crystal & space group & case & functional & remark & ionization energy [eV] \\
\hline
Zr2TiN4 & P2/m & (111) surface & r²SCAN & - & 4.35 \\
GaAsO3 & P6322 & (0001) surface & r²SCAN & - & 6.24 \\
TaCoSi & F-43m & (110) surface, no spin & r²SCAN & - & 4.47 \\
Mg2GeTe4 & Pnma & (100) surface & r²SCAN+rVV10 & - & 5.70 \\
lanthanum oxyiodide (LaOI) & P4/nmm & (001) surface & r²SCAN & - & 6.84 \\
BaNd2S4 & Pnma & (001) surface & r²SCAN+rVV10 & 4f levels left out & 6.01 \\
Ca3Sn2O7 & Cmc2_1 & (100) surface & r²SCAN & - & 4.89 \\
Li3CaMgPN4 & P2_1/m & (110) surface & r²SCAN & - & 2.61 \\
Cs2ZrSnTe4 & P2/m & (111) surface & r²SCAN+rVV10 & - & 3.54 \\
germanium telluride (GeTe) & Pca2_1 & (100) surface & r²SCAN+D4 & - & 4.69 \\
MgAl2GeN4 & I-42m & (102) surface & r²SCAN & - & 5.13 \\
Cu3Ta2O8 & P-1 & (01-1) surface & r²SCAN+U+rVV10 & - & 6.54 \\